At the HSE level, a Mg_Ga center in beta-gallium sesquioxide (charge 0, spin 1/2, on the Ga site with 6 O at a mean 2.00 Å, about C1 symmetry, nucleus: Ga with 4 O at 1.81 to 1.92 Å, 1.92 Å from the atom with the most spin) shows a quadrupole coupling eQVzz/h of ⁶⁹Ga of 34.1 MHz, a field-gradient asymmetry η of 0.27, a net spin on the atom (in its Voronoi cell) of -0.006 electrons, a net s spin on the atom (in its PAW sphere) of -0.004 electrons, a net p spin on the atom (in its PAW sphere) of -0.010 electrons and a net d spin on the atom (in its PAW sphere) of 0.005 electrons.

At the r²SCAN on HSE06 geometries level, a Ga_N center in wurtzite gallium mononitride [P6_3mc] (charge +3, spin 1/2, about Cs symmetry, nucleus: Ga with 3 N at 1.89 Å, 3.38 Å from the atom with the most spin) (remark: this charge is never the stable one) shows a quadrupole coupling eQVzz/h of ⁶⁹Ga of 86.6 MHz and a net spin on the atom (in its Voronoi cell) of 0.034 electrons.

According to PBEsol on HSE06 geometries, a P_O center in indium gallium zinc oxide (InGaZnO4) [P2/m] (Ga and Zn ordered in rows, charge 0, spin 1/2, on the O site with 2 Ga and 2 Zn at a mean 2.03 Å, about Cs symmetry, nucleus: Ga with 3 O at 1.84 to 1.90 Å and 1 P at 2.21 Å, 2.21 Å from the atom with the most spin, mean of 2 alike) (remark: this charge is never the stable one) has a quadrupole coupling eQVzz/h of ⁶⁹Ga of 19.5 MHz and a net spin on the atom (in its Voronoi cell) of 0.002 electrons.